First-principles data

formula & space group & method & result \\
\hline
Mn1 Ni2 & I4_1/amd & r²SCAN & volumetric mass density 8.29 g/cm³; decomposition energy (negative if stable) 40 meV per atom; cohesion energy 4.37 eV per atom; N(EF) 0.51 per eV per atom \\
Bi2 Hg4 Rb3(40-1) surface & C2/m & r2SCAN+rVV10 & surface energy γ 0.40 J/m² \\
Ge1 Ti2 Zr1 & P4_2/n & r²SCAN & volumetric mass density 5.82 g/cm³; decomposition energy (negative if stable) 117 meV per atom; cohesion energy 5.24 eV per atom; N(EF) 0.57 per eV per atom \\
Fe5 Si3 Zr1 & P2_1/m & r²SCAN & net spin moment 0.45 Bohr magnetons per atom \\
F6 Li2 V1 & P4_2/mnm & HSE & maximum magnetic moment on an individual atom 0.77 Bohr magnetons; magnetisation μ0M 0.12 T; min(E_non-FM) − EFM 0.0 meV per magnetic atom \\
Ba1 Fe2 O5 Y1 & Pmma & r2SCAN+U & enthalpy of formation -2.61 eV per atom \\
Ba3 N2 O12 Si6 & P-3 & r2SCAN+rVV10 & V/N 13.6 Å^3/atom \\
Ge1 Ti2 & P-62m & r²SCAN & V/N 16.2 Å^3/atom \\